First-principles data

optB88-vdW//rev-vdW-DF2 run on CHCCH* → CHCC* + H* on Mo(111) (remark: the same calculation in rev-vdW-DF2 missed its lab check) finished: activation energy from the adsorbed reactant = 0.73 eV
r²SCAN+rVV10//rev-vdW-DF2 run on the reaction CH2NH* → CHNH* + H* on Si-terminated C54-TiSi2(111) (remark: the same calculation in rev-vdW-DF2 missed its lab check) finished: activation energy from the adsorbed reactant = 0.90 eV, Ea,app (from the gas-phase reactant) = -1.04 eV
r²SCAN+rVV10//rev-vdW-DF2 run on reaction RuCp2* → Ru(cyclo[CCHCHCHCH])(Cp)* + H* on Ru(0001) precovered with 7.5 H per nm², supercell area of 1.59 nm² (remark: the same calculation in rev-vdW-DF2 missed its lab check on clean surfaces' barriers) finished: activation energy from the adsorbed reactant = 0.23 eV, TS energy shift, covered minus clean surface, gas-referenced = 0.04 eV
optB88-vdW//rev-vdW-DF2 run on CH2CNH* → CHCNH* + H* on Rh(111) (remark: the same calculation in rev-vdW-DF2 missed its lab check) finished: activation energy from the adsorbed reactant = 0.79 eV, Ea,app (from the gas-phase reactant) = -1.48 eV
r²SCAN+rVV10//rev-vdW-DF2 run on CH2CNCH* → CH2CNC* + H* on Ir(111) (remark: the same calculation in rev-vdW-DF2 missed its lab check) finished: activation energy from the adsorbed reactant = 0.44 eV